{"formula": "gaseous WH5", "case": "name: tungsten pentahydride", "xc": "ωB97X-D3(BJ)", "net Hirshfeld charge on the W atom [e]": 0.45, "minimum Hirshfeld charge on a single H atom [e]": -0.11, "max. Hirshfeld charge on one H atom [e]": -0.07, "unpaired spin population on tungsten from Hirshfeld analysis": 0.96, "Hirshfeld Nα − Nβ for each H atom": 0.01}
{"formula": "gaseous WCl⁺", "case": "quintet, cation of: tungsten monochloride", "xc": "ωB97X-D3(BJ)", "net Hirshfeld charge on the W atom [e]": 0.92, "net Hirshfeld charge on the Cl atom [e]": 0.08, "unpaired spin population on tungsten from Hirshfeld analysis": 3.91, "unpaired spin population on chlorine from Hirshfeld analysis": 0.09}